Formula  Symmetry  System  Functional  Remark  Result
vitreous Si₂N₂O  -  one He atom, at one cell's bottleneck, in a ring of 6 Si, 4 N and 2 O atoms, centred 1.88 Å from the nearest atom of the undisturbed glass, closest contact He to O 2.02 Å  r2SCAN+rVV10  not checked against measurements; a learned potential made the glass  barrier to permeation (highest point of the easiest path through the glass, relative to the free gas) 1.17 eV; barrier to diffusion (highest point of the easiest path through the glass, relative to the lowest site) 1.20 eV; zero-point correction to the barrier to permeation 0.08 eV
wurtzite Al0.67Sc0.33N with Y on 8.33% of the cation sites  -  (0001) film at +1% biaxial strain, one quasi-random Al28Sc16Y4N48 cell  PBEsol  not checked against measurements  lattice constant a 3.367 Å; lattice constant c 4.910 Å
reaction AlH2(Me-amd)* → AlH(Me-amd)* + H* on Al/Ir-terminated IrAl(110)  -  Me-amd: N,N'-dimethylacetamidinate  harmonic transition-state theory on optB88-vdW//rev-vdW-DF2  the same calculation in rev-vdW-DF2 missed its lab check on barriers; a bond is so stretched that an adsorbate may be little more than its pieces  log10 of the forward rate constant in s⁻¹ (200 °C) 11.8; log10 of the forward rate constant in s⁻¹ (300 °C) 12.1; log10 of the forward rate constant in s⁻¹ (400 °C) 12.3; log10 of the backward rate constant in s⁻¹ (300 °C, per site at unit coverages) 10.0
MeOH adsorbed on bare cubic TaN(100), distorted  -  coverage 0.65 per nm², intact  r2SCAN+rVV10  this method missed its lab check; the thin slab distorts; the surface is metastable, as it has a lower form  adsorption energy (negative if bound) -1.24 eV
CH adsorbed on Rh(111) precovered with 15.9 Zn per nm²  -  1.01 nm² cell  rev-vdW-DF2  this method missed its lab check on clean surfaces  formation energy (against CH4(g) and H2(g)) 2.94 eV; change in adsorption energy from the clean surface (positive if weaker) 2.35 eV
Si₃N₄ (silicon nitride)  -  primary Si recoil, β-Si3N4 structure, bonded to 4 N, 182-atom cell at 0 K, kicked along [-0.9 -0.1 1 -0.09], 56° from pointing at a bonded neighbour, on a line that passes 1.3 Å from the N atom 3.0 Å ahead  r2SCAN molecular dynamics  -  greatest kinetic energy of any other atom (after a recoil of 35.7 eV) 3.7 eV; greatest kinetic energy of any other atom (after a recoil of 42.8 eV) 3.7 eV; greatest kinetic energy of any other atom (after a recoil of 51.4 eV) 4.0 eV; greatest kinetic energy of any other atom (after a recoil of 61.6 eV) 4.4 eV; greatest kinetic energy of any other atom (after a recoil of 74 eV) 4.8 eV; greatest kinetic energy of any other atom (after a recoil of 81 eV) 7.5 eV
breakup of the free negative ion SiHBr₃⁻ into SiHBr₂ and Br⁻ fragments  -  -  ωB97M-V//ωB97X-D3(BJ)  not checked against measurements  dissociation energy at 0 K 1.54 eV
a free-standing (111) film of 8 cation layers cut from polar orthorhombic (Pca21) Hf0.5Zr0.5O2  -  polar axis c, Hf and Zr in alternate planes, with 4 H2O taken up on each face per 45 Å² cell  one-shot HSE06 on r2SCAN+rVV10 orbitals and geometries  not checked against measurements; some molecules are loosely bound and turn easily; sensitive to the arrangement of H  change in ionisation energy from the bare film (from the bulk band edge, mean of both faces) -0.59 eV
free-standing ZrO₂ slab (parent phase: monoclinic P21/c, orientation: (011), cation layers: 8)  -  with 3 HF taken up on each face per 38 Å² cell  r2SCAN+rVV10  not checked against measurements  spacing between cation layers 1 and 2 (counted from the surface, mean of both faces) 1.619 Å; spacing between cation layers 2 and 3 (counted from the surface, mean of both faces) 2.107 Å; spacing between cation layers 3 and 4 (counted from the surface, mean of both faces) 1.599 Å; spacing between cation layers 4 and 5 (counted from the surface, mean of both faces) 2.124 Å
gas-phase dissociation iPr-fmd → CH3CHNCHNCH(CH3)2 + CH3  -  parent molecule: the neutral radical of the N,N'-diisopropylformamidinato ligand  PBE0-D3(BJ)//ωB97X-D3(BJ)  not checked against measurements  bond dissociation energy at 0 K 1.22 eV
N-incorporated SiO₂ on the polar surfaces of 4H-SiC  -  interstitial H (charge 0; spin moment 1 μB; 1.0 Å into the amorphous SiO2 from the interface at the C face (000-1) of 4H-SiC; nearest its centre are H at 0.0 Å, O at 1.0 Å and O at 1.7 Å) in a stack  PBEsol on HSE06 geometries  atoms' shifts narrowly missed their lab check; one small model of the interface; the H stays a proton, with its electrons on the stack's own atoms  initial-state C 1s binding-energy shift caused by the defect (one atom 2.7 Å from the defect's centre, the lower in value of 2 sorts there) 0.06 eV; initial-state C 1s binding-energy shift caused by the defect (one atom 2.7 Å from the defect's centre, the higher in value of 2 sorts there) 0.17 eV; initial-state Si 2p binding-energy shift caused by the defect (one atom 2.9 Å from the defect's centre) 0.05 eV; initial-state O 1s binding-energy shift caused by the defect (one atom 3.0 Å from the defect's centre) 0.05 eV; initial-state Si 2p binding-energy shift caused by the defect (one atom 3.1 Å from the defect's centre) -0.21 eV; initial-state O 1s binding-energy shift caused by the defect (one atom 3.1 Å from the defect's centre) -0.11 eV
amorphous indium-gallium oxide (1:5 In:Ga)  -  Ga atom (bonded to 4 O at 1.80 to 1.91 Å), defect-free, quenched sample 2  r2SCAN with semicore states  such values missed their lab check; a learned potential made the glass  quadrupole coupling C_Q of ⁷¹Ga 17.3 MHz
anatase TiO2 with 2 Mg for Ti and 2 O vacancies in 8 formula units  -  lowest arrangement found, stress-free, space group P21, the ideal anatase cell's axes a ≤ b  PBEsol  the same calculation in r2SCAN+rVV10 missed its lab check; the anatase cell is probably only metastable; the anatase cell is partly reconstructed  soft-mode frequency along a 414 cm-1; soft-mode frequency along b 166 cm-1; soft-mode frequency along c 245 cm-1; soft-mode share of the ionic permittivity along a 0.14; soft-mode share of the ionic permittivity along b 0.14; soft-mode share of the ionic permittivity along c 0.12
3C-silicon carbide  F-43m  calcium replacing silicon, charge +1, 3 unpaired electrons, no free-carrier scattering, 1e20 defects/cm³  r2SCAN + T-matrix and Boltzmann transport  this method missed its lab check on dopants that give free carriers; the defect's scattering is probably a little low; leaves out scattering by the defect's spin or reorientation; may not be converged in the phonon mesh  reduction of the lattice thermal conductivity at 300 K 68 %; added thermal resistivity at 300 K 4.2 m K/kW
CH₃CHO* dissociation to CH₃CO* + H* on Ni-terminated δ-Ni₂Si(100) (cell axes ordered b < a < c)  -  -  harmonic transition-state theory on RPBE//rev-vdW-DF2  -  log10 of the forward rate constant in s⁻¹ (200 °C) 10.1; log10 of the forward rate constant in s⁻¹ (300 °C) 10.5; log10 of the forward rate constant in s⁻¹ (400 °C) 10.8; log10 of the backward rate constant in s⁻¹ (300 °C, per site at unit coverages) 9.2; log10 of the reaction probability per collision from the gas (300 °C) -3.5
bare W(110)  -  C atom (in C6H15O3Si; bonded to 2 H, O and C; C-O 1.43 Å, C-C 1.51 Å) of reacted Si(OEt)4 (split into C6H15O3Si (on W) and C2H5O (on W)), coverage 0.88 per nm²  r2SCAN on r2SCAN+rVV10 geometries  other products may be lower; the hole is probably overscreened in this small cell  Bader charge of C (with the core hole, counting its charge) -0.54 e; adsorbate's gain of Bader electrons with the core hole (which overstates the charge transfer) 0.54